Computed values

At the PBEsol level, CuHf3 (P4/mmm, tetragonal) shows a lowest zone-center optical phonon frequency (negative if imaginary) of 80.13 cm⁻¹, a phonon contribution to the basal-plane electrical resistivity at room temperature of 35.41 uOhm cm, a phonon-limited resistivity along the c axis at room temperature of 56.59 uOhm cm, an electron-phonon coupling constant λ of 0.401 and an electron MFP at room temperature of 4.064 nm.